Simulation summary

We ran PBEsol on randomly distributed Co vacancies in cobalt silicide (CoSi) [P2_13] (c = 12.0/100 per lattice site, or 24% relative to Co sites only) and found that its shortest Co–Co distance is 2.59 Å, its shortest Co–Si distance is 2.20 Å and its shortest Si–Si distance is 2.39 Å.